Simulation summary

Formula & Space group & Functional & Magnetic moment per atom [μB/atom] \\
\hline
Fe2CoAl & F-43m & DFT (r2SCAN) & 1.54 \\